{"compound": "Ga₂CuSc", "space_group": "Cmcm, orthorhombic", "method": "r2SCAN meta-GGA", "volume [Å³/atom]": 15.9}
{"compound": "NiPdPt₂Sc₄", "space_group": "R-3m, rhombohedral", "system": "P = 8 GPa", "method": "r2SCAN meta-GGA", "volume [Å³/atom]": 16.4}
{"compound": "GaTlF₆", "space_group": "R-3, rhombohedral", "system": "(0001) biaxial strain, ε = -1.5%", "method": "GGA-PBEsol", "volume [Å³/atom]": 13.4}
{"compound": "Zn₄Ru₂Y₃", "space_group": "C2/m, monoclinic", "method": "GGA-PBEsol", "volume [Å³/atom]": 18.6}